When GeSi2N4 (space group Cc, #9) (-2% (001) biaxial strain) is calculated with GFN1-xTB (tight binding), the calculated band gap is 3.78 eV. When SbAlPAs (space group P3m1, #156) is calculated with GGA-PBEsol, the calculated band gap is 0.00 eV. We ran r²SCAN on TiGeC2 (space group P6_3mc, #186) and found that its calculated band gap is 1.53 eV. When AgCuMn2Sb2 (space group P-4m2) (+1.5% biaxial strain in the (001) plane) is calculated with GGA-PBE, the calculated band gap is 0.00 eV. When Ag3BO3 (silver orthoborate) (space group R-3c, #167) (-0.75% (0001) biaxial strain) is calculated with GGA-PBE, the calculated band gap is 0.93 eV. We ran LDA on TaHfS2Se2 (space group Pm, #6) and found that its calculated band gap is 0.00 eV. When Ti3Hf2C2N3 (space group Cm) (-4.5% biaxial strain in the (010) plane) is calculated with GGA-PBEsol, the calculated band gap is 0.00 eV. When Al3In (space group Pm-3m) (-0.75% biaxial strain in the (111) plane) is calculated with LDA, the calculated band gap is 0.00 eV.